Computed values

Cu4As6N12O (space group I-43m, cubic) was studied in HSE06, where its net magnetic moment equals 0.17 μB/atom.